Crystal & Symmetry & Case & Theory & Remark & Result \\
\hline
cleavage of the Si-Si bond in the Si model cluster SiH(SiH$_{3}$)$_{2}$-SiH$_{3}$ by HO$_{2}$⁻ in aqueous solution with retention of the anion's O-O bond & - & 3 additional explicit water molecules, 1 M etchant, associative mechanism & B3LYP-D4/C-PCM & this method missed its lab check & Gibbs free energy increase at 25 °C between the two points that define the ωB97M-V barrier 103.4 kJ mol⁻¹ \\
SnS$_{2}$ bilayer with antiparallel layers shifting laterally from AbC AcB to AbC BaC stacking order & - & biaxially strained by +4%, stacking written from the bottom layer up, anion sites capitalized & optB86b-vdW & not checked against measurements; sensitive to the choice of valence shells & line energy of a shear domain wall in the Frenkel-Kontorova model 0.754 eV/nm; energy per unit length of a tensile strain soliton (FK model) 1.194 eV/nm; FK-model width of a tensile domain boundary 4.39 nm \\
substrate-free HfO$_{2}$ film with a thickness of 5 cation layers, cut parallel to the (111) plane of the polar Pca21 crystal & - & polar axis ∥ c, H$_{2}$O adsorbed on both sides (1 per side per 45 Å² cell), the positive side losing 1 H⁺ per cell to the negative side & r2SCAN+rVV10 & not checked against measurements; sensitive to the arrangement of H; the k-mesh can miss a band edge & electron affinity (EA) based on the bulk conduction band edge, on the face with positive polarisation charge 2.05 eV; electron affinity E$_{vac}$ − E$_{C}$ (bulk E$_{C}$, surface with negative bound polarization charge) 1.41 eV \\
elementary step HF* → F* + H* on O/Mo(110) (O precoverage 10.7 nm⁻²) & - & 1.12 nm² surface supercell & harmonic transition-state theory on r2SCAN+rVV10//rev-vdW-DF2 & the same calculation in rev-vdW-DF2 missed its lab check on clean surfaces' barriers; the layer rearranges into a lower form than its reference; the layer has a lower arrangement that the search missed & 300 °C reverse rate constant per site at unit coverages, log10(k/s⁻¹) -4.5 \\
breakup of surface-bound CNH$_{2}$ into adsorbed NH$_{2}$ and a C adatom on the aluminum-terminated (110) face of gamma-phase TiAl & - & - & rev-vdW-DF2 & not checked against measurements & energy change of the surface reaction, each species adsorbed on its own -0.71 eV \\
the gas-phase dissociative electron attachment e⁻ + Mg(iPr)Cl → Mg(iPr) + Cl⁻ & - & - & B2GP-PLYP-D3(BJ)//ωB97X-D3(BJ) & not checked against measurements & 0 K thermochemical threshold energy 1.26 eV \\
monoclinic zirconium dioxide & P2$_{1}$/c & hydrogen interstitial (H$_{\mathrm{i}}$), net magnetization 1 μB (q = 0), 0 μB (q = -1), metastable geometry for q = -1 & HISS & one charge is never the lowest (negative U) & configuration coordinate displacement ΔQ for the 0/-1 transition 1.78 amu^½ Å; maximum atomic displacement between charge states 0 and -1 0.14 Å \\
clean Ge(100)-p(2×2) with buckled dimers & - & Cl atom (bonded to Ge of the surface) of reacted SiHCl3 (split into Cl2HSi (on Ge) and Cl (on Ge)), 0.78 nm⁻² coverage & HSE06 ΔSCF on r2SCAN+rVV10 geometries & not checked against measurements; other products may be lower & chemical shift ΔE$_{b}$ of the chlorine 2p3/2 binding energy relative to chlorine bonded to silicon in SiHCl$_{3}$ vapour -3.51 eV \\